Simulation summary

| Compound | Space group | Case | Theory | Remark | Result |
|---|---|---|---|---|---|
| S-containing (213̄1) twin boundary (TB) in HCP Ru | - | interstitial solute, areal density 3.21 nm⁻² | r²SCAN + Landauer transport | this method missed its lab check on pure metals' clean boundaries; may not be converged | solute-induced increase in specific grain boundary resistance -0.005 fΩ m²; area-specific resistance 0.763 fΩ m²; average probability of electron reflection 53.6 %; areal Landauer conductance 0.7025 ×10¹⁵ S/m² |
| the reaction Al(CH3)2F* → Al(CH3)F* + CH3* on Al/Co-terminated CoAl(110) | - | - | r²SCAN+rVV10//rev-vdW-DF2 | the same calculation in rev-vdW-DF2 missed its lab check; the slab's lower magnetic state isn't used | reaction barrier measured from the adsorbed reactant 0.13 eV; transition-state level on the energy profile, with the gas-phase reactant as zero -1.24 eV |
| Si(100)-(2×1), with one H on each dimer atom | - | reaction Si-H* + BCl3 → Si-Cl* + BHCl2 (ligand's swap with surface hydrogen), 1.18 nm² cell | rev-vdW-DF2//r²SCAN+rVV10 | not checked against measurements | pre-reaction adsorption energy (negative = energetically favorable) -0.29 eV; energy of reaction ΔE_r (reactants and products both separated) -0.23 eV; E(adsorbed products before desorption) − E(separated reactants) -0.34 eV; volatile by-product desorption energy 0.11 eV |
| non-crystalline In–Ga–Zn oxide with [In]:[Ga]:[Zn] = 1:3:6 | - | O atom (bonded to 3 In and 1 Zn at 2.08 to 2.24 Å), defect-free, melt-quenched sample 7 | LAK on r²SCAN geometries | such values missed their lab check; a learned potential made the glass | ¹⁷O QCC (C_Q) -2.81 MHz |
| non-crystalline In–Ga–Zn oxide with [In]:[Ga]:[Zn] = 2:3:1 | - | Ga atom (bonded to 5 O; 2.53 Å from the defect) at interstitial H (charge +1; as a hydroxyl; nearest metals Zn at 2.3 Å, Zn at 2.4 Å, Ga at 2.4 Å, Ga at 2.5 Å and In at 3.0 Å) | LAK on r²SCAN geometries | such values missed their lab check; a learned potential made the glass | C_Q (e²qQ/h) of ⁷¹Ga 21.8 MHz |
| AlH(CH₃)₂* → Al(CH₃)₂* + H* on θ-CuAl₂(101) (Al/Cu-terminated) | - | - | RPBE//rev-vdW-DF2 | it probably has a faster way to split | reaction barrier measured from the adsorbed reactant 0.13 eV; transition-state level on the energy profile, with the gas-phase reactant as zero -0.63 eV |
| MgAl₂O₄ spinel | - | Re-on-Al substitution (Re_Al) | HSE | spin-orbit coupling matters here, and is left out; less sure for a partly filled d or f shell; the host's gap may be too narrow | (0/-1) CTL above the VBM 5.81 eV; (0/-1) CTL below the CBM 1.37 eV |
| amorphous Ga-Zn-O with Ga:Zn = 1:5 | - | O atom (bonded to 1 Ga and 2 Zn at 1.83 to 1.94 Å), defect-free, melt-quenched sample 5 | r²SCAN with semicore states | such values missed their lab check; a learned potential made the glass | ¹⁷O QCC (C_Q) 3.37 MHz |
| TaN (WC-type), (101̄2) twin boundary, Al on Ta site | - | most favorable segregation site, 1 solute per 0.69 nm² | r²SCAN | - | r_min(Al–N) measured from the solute 2.03 Å; r_min(Al–Ta) measured from the solute 2.76 Å; QTAIM charge of the Al solute 2.11 e; V_Voronoi of the Al solute 12.4 Å^3 |
| interstitial Rh in Si-rich a-SiN:H (13 at.% H) | - | -1 charge state, Fermi level at the middle of the gap, averaged over supercells using the most stable site in each | HSE06 on r²SCAN geometries | not checked against measurements; the glass is a bond-switching model | dissolution energy with respect to a free Rh atom -4.38 eV |
| zinc-blende ZnS | F-43m | Co on Zn's site, in its lowest form at each charge | r²SCAN | not checked against measurements | defect relaxation volume in charge state -1 at E_F = E_VBM -4.7 Å^3; Ω_rel for q = -1 with E_F at the conduction-band minimum -14.1 Å^3; strain derivative of the defect formation energy, dE_f/dε, for biaxial tension in the (001) plane, q = -1, E_F at the VBM 19 meV/%; dE_f/dε for uniaxial stress ∥ [110] (ε > 0 in tension, q = -1, E_F = E_VBM, min. over orientations) 4 meV/%; strain coefficient of the formation energy (tension positive) for uniaxial loading along [110] with free lateral relaxation, most positive over orientations, charge -1, Fermi level at E_V 15 meV/% |
| CoSi₂ | No. 225 | random distribution of Al on the Si sublattice, 4% of Si sites, equivalent to 2.9 per 100 total lattice sites | GGA-PBEsol | - | closest Al···Al contact 2.68 Å; d_min(Al–Co) 2.35 Å; d_min(Al–Si) 2.64 Å; closest Co···Co contact 3.61 Å; d_min(Co–Si) 2.26 Å; closest Si···Si contact 2.61 Å |
| a single Ge adatom on bare tetragonal W2N(001), of the β-Mo2N type | - | - | rev-vdW-DF2 | not checked against measurements; the surface is metastable, as it has a lower form | adsorption energy referenced to the isolated gas-phase atom (negative if bound) -5.259 eV |
| bare (0001)-oriented cobalt surface | - | Cl atom (bonded to 3 Co of the surface; one of 2 alike) of the adsorbed product of the step TiCl3* → TiCl2* + Cl* (earlier: TiCl4 dissociates at its bond to Cl), surface coverage 1.19 nm⁻² | r²SCAN+rVV10 | the product may have lower forms | shortest adsorbate–surface Cl–Co distance 2.30 Å; maximum bond length r_max(Cl–Co_surf) 2.36 Å; height above the topmost non-hydrogen atom of the adsorbate-free surface 1.9 Å |
| a free-standing (100) film of 6 cation layers cut from polar orthorhombic (Pca21) Hf0.5Zr0.5O2 | - | polar axis c, Hf and Zr in alternate planes, 1×2 cell, bare, doped with 1 N for O and 1 F for O per 51 Å² cell, dopants in the middle layers | PBEsol on r²SCAN+rVV10 geometries | not checked against measurements; the doped film is only metastable | ΔE_sol for host + HF + NH₃ → N-doped host + H₂O 1.816 eV per N |
| reaction Sc(MeCp)3* → Sc(MeCp)2* + (MeCp)* on Al/Sc-terminated Al3Sc(111) precovered with 2.0 (MeCp) per nm² | - | A = 2.03 nm² | harmonic transition-state theory on RPBE//rev-vdW-DF2 | the surface itself rearranges; the barrier may be too high, as the path starts above the reactants' lowest state; the layer rearranges into a higher form than its reference, and a lower one may exist; no saddle, and the path may rise further; may be too fast, as any rise to the separated fragments isn't counted; the reactant is unbound in this method, so this means little | base-10 logarithm of the forward reaction rate constant in s⁻¹ at 200 °C -0.8; base-10 logarithm of the forward reaction rate constant in s⁻¹ at 300 °C 1.4; base-10 logarithm of the forward reaction rate constant in s⁻¹ at 400 °C 3.0 |
| amorphous Ga-Zn-O with Ga:Zn = 2:1 | - | 12 O atoms (those within 4 Å of the defect) at an O vacancy holding one H (charge -1; as H on metal; the missing O was bonded to 3 Ga; nearest metals Ga at 1.6 Å, Ga at 1.7 Å, Ga at 2.2 Å, Zn at 3.3 Å and Ga at 3.5 Å) | r²SCAN | not checked against measurements; a learned potential made the glass; metals trap two of the electrons; without the cell's charged background, about 0.2 eV higher per unit of positive charge | average initial-state O 1s BE shift vs. the same atoms in the defect-free cell -0.23 eV |
| Lu-for-Mo substitution in a freestanding 2H-phase MoS₂ monolayer | - | - | HSE | a lower bound, as the guest's own compounds aren't counted; not checked against measurements | defect formation energy in the neutral charge state, Mo-rich limit, hcp Lu reference 1.24 eV; defect formation energy in the neutral charge state, S-rich limit, hcp Lu reference -1.68 eV |
| Mg₃CdTe₄ | No. 215 | Li-on-Mg substitution (Li_Mg), chemically ordered alloy, elemental reservoirs (Δμ_i = 0 for all species) | rev-vdW-DF2 with HSE06 band edges | not checked against measurements | formation energy ΔE_f with the Fermi level at the center of the bandgap 0.41 eV; favored charge state for the Fermi level at the gap center -1 e |
| amorphous In-Zn oxide (In:Zn = 1:3) | - | Zn atom (bonded to 4 O; 3.94 Å from the defect) at an O vacancy with one H 4.1 Å away (charge -1; as H on metal; the missing O was bonded to 1 In and 3 Zn; the metals nearest to the vacant site are In at 1.4 Å, Zn at 1.8 Å, Zn at 2.1 Å, Zn at 2.7 Å and Zn at 3.3 Å) | r²SCAN | such values missed their lab check; a learned potential made the glass; it may ionize in a larger cell; metals trap two of the electrons, and in HSE06 such forms are almost never as stable as charge +1 | ⁶⁷Zn quadrupole coupling C_Q (eQV_zz/h) 16.2 MHz; asymmetry parameter η of the electric field gradient tensor 0.40 |
| a-InGaZnO₄ (cooling rate 3 K/ps) | - | Ga atom (neighbours O at 1.81, 1.84, 1.85 and 1.91 Å; nearest metal In at 3.10 Å; 2.43 Å from the defect) at interstitial H (charge +1; as a hydroxyl; nearest metals Ga at 2.4 Å, Zn at 2.5 Å, In at 2.9 Å, Zn at 3.0 Å and Ga at 3.3 Å) | r²SCAN ΔSCF | not checked against measurements; a learned potential made the glass; without the cell's charged background, about 0.2 eV higher per unit of positive charge | ΔBE(Ga 2p) relative to the Ga mean in the defect-free film 0.49 eV |
| amorphous Ga-Zn-O with Ga:Zn = 1:2 | - | Ga atom (bonded to 4 O; 3.89 Å from the defect) at interstitial H (charge +1; as a hydroxyl; nearest metals Zn at 2.4 Å, Zn at 2.5 Å, Ga at 2.6 Å, Zn at 2.7 Å and Ga at 3.4 Å) | r²SCAN | such values missed their lab check; a learned potential made the glass; includes a lasting rearrangement of the glass | C_Q (e²qQ/h) of ⁷¹Ga 11.5 MHz; asymmetry parameter η of the electric field gradient tensor 0.84 |
| β-Ga2O3 | C2/m | Pd on Ga's site, charge -1, spin 1, on the Ga site with 6 O at a mean 2.00 Å, about Cs symmetry, nucleus: Ga with 4 O at 1.84 Å, 3.29 Å from the atom with the most spin | DD-PBE0 on HSE06 geometries | the sign means little, as η is near 1 | nuclear quadrupole coupling constant (NQCC) of gallium-69 -21.2 MHz |
| reaction Al(CH3CH(CH2)CH3)(dmap)* → Al(dmap)* + CH3CH(CH2)CH3* on Al-terminated Ni2Al3(10-11) | - | dmap: 1-dimethylamino-2-propoxide | RPBE//rev-vdW-DF2 | this method puts whole depositions too far uphill | reaction energy at infinite separation of the adsorbed species -0.13 eV |